Simulation summary

[r²SCAN+rVV10] P4/nmm AgLaOS(001) on Pmc21 InGaN2(100) [wurtzite (11-20)]: work per unit area to separate the interface into two free surfaces = 2.20 J/m2, minimum atom–atom distance between film and substrate = 2.16 Å, dipole potential step across the interface = -0.19 eV
[HSE06 with spin–orbit coupling] Cd₀.₅Zn₀.₅Se/Hg₀.₁₈₇₅Zn₀.₅₆₂₅Mg₀.₂₅Se heterostructure, pseudomorphic on InP(001): conduction band offset ΔEc (positive if lower in Cd0.5Zn0.5Se) = 0.044 eV, valence band offset ΔEv (positive if lower in Hg₀.₁₈₇₅Zn₀.₅₆₂₅Mg₀.₂₅Se) = 0.012 eV, theoretical band gap of Cd0.5Zn0.5Se = 1.751 eV, theoretical band gap of Hg₀.₁₈₇₅Zn₀.₅₆₂₅Mg₀.₂₅Se = 1.807 eV
[r²SCAN] interface between crystalline Au₃Ta and HfO₂, with 4.5 interfacial O atoms per nm² (remark: a learned potential made the glass; this method failed its lab check): metal gate effective work function = 5.420 eV
[r²SCAN+rVV10] trigonal Pr₂O₂S (011̄1) covered by rhombohedral In₆WO₁₂ (112̄0): work per unit area to separate the interface into two free surfaces = 1.20 J/m2, minimum atom–atom distance between film and substrate = 2.17 Å, dipole potential step across the interface = -0.56 eV
[r²SCAN] Ge (100) covered by VNi₂Ga: interfacial energy σ = 0.72 J/m2
[r²SCAN] interface between crystalline MoV and HfSiO₄, with 2 interfacial O atoms per nm² (remark: a learned potential made the glass; this method failed its lab check): metal gate effective work function = 4.217 eV
[HSE] TiSi(001)/Si(111) interface with W substituted for Ti, incorporated dose: 1.95x10^14 at/cm2 (remark: the contact is strongly strained; an idealized interface; the same calculation in r2SCAN failed its lab check): ΔE_seg (TiSi bulk → interface) = -0.26 eV
[r²SCAN+rVV10 with HSE06 band edges] 2D heterostructure PdSe₂/HfSe₂: conduction band offset ΔEc (positive if lower in HfSe₂) = 1.011 eV
[r²SCAN+rVV10] rhombohedral Al₂O₃ (0001) covered by triclinic In₄Sn₃O₁₂ (001): work per unit area to separate the interface into two free surfaces = 1.86 J/m2, minimum atom–atom distance between film and substrate = 1.77 Å, dipole potential step across the interface = 0.42 eV
[r²SCAN+rVV10] Pm-3m SrTiO3(110) on Ia-3 Y2O3(110): work per unit area to separate the interface into two free surfaces = 1.32 J/m2, minimum atom–atom distance between film and substrate = 2.18 Å, dipole potential step across the interface = 1.88 eV
[HSE06 with spin–orbit coupling] AlP₀.₁₂₅As₀.₈₇₅/Al₀.₈₇₅Ga₀.₁₂₅As₀.₈₁₂₅P₀.₁₈₇₅ heterostructure, pseudomorphic on In₀.₀₆₂₅Ga₀.₉₃₇₅As(001): conduction band offset ΔEc (positive if lower in AlP0.125As0.875) = 0.025 eV, valence band offset ΔEv (positive if lower in Al₀.₈₇₅Ga₀.₁₂₅As₀.₈₁₂₅P₀.₁₈₇₅) = -0.053 eV, theoretical band gap of AlP0.125As0.875 = 1.929 eV, theoretical band gap of Al₀.₈₇₅Ga₀.₁₂₅As₀.₈₁₂₅P₀.₁₈₇₅ = 1.901 eV
[r²SCAN+rVV10] cubic Co₂FeAl (110) covered by cubic Pd₃Sn (110): work per unit area to separate the interface into two free surfaces = 3.72 J/m2, minimum atom–atom distance between film and substrate = 2.48 Å, contact potential difference Φ(Pd₃Sn) − Φ(Co₂FeAl) = -0.54 eV
[r²SCAN+rVV10 with HSE06 band edges] tetragonal TeO₂ (110)/trigonal La₂O₃ (0001): valence band offset ΔEv (positive if lower in La₂O₃) = 0.01 eV, conduction band offset ΔEc (positive if lower in La₂O₃) = -1.14 eV
[HSE06 with spin–orbit coupling] In0.625Ga0.375As0.875Sb0.125/In0.6875Al0.3125As0.4375Sb0.5625 on GaSb(001): conduction band offset ΔEc (positive if lower in In₀.₆₂₅Ga₀.₃₇₅As₀.₈₇₅Sb₀.₁₂₅) = 0.653 eV, valence band offset ΔEv (positive if lower in In₀.₆₈₇₅Al₀.₃₁₂₅As₀.₄₃₇₅Sb₀.₅₆₂₅) = -0.137 eV, theoretical band gap of In₀.₆₂₅Ga₀.₃₇₅As₀.₈₇₅Sb₀.₁₂₅ = 0.106 eV, theoretical band gap of In₀.₆₈₇₅Al₀.₃₁₂₅As₀.₄₃₇₅Sb₀.₅₆₂₅ = 0.622 eV
[r²SCAN] InGaP₂ (001) covered by LaRh₂: interfacial energy σ = -0.50 J/m2
[r²SCAN+rVV10] tetragonal NbO₂ (101) covered by orthorhombic BaPd (010): minimum atom–atom distance between film and substrate = 2.58 Å, dipole potential step across the interface = -1.37 eV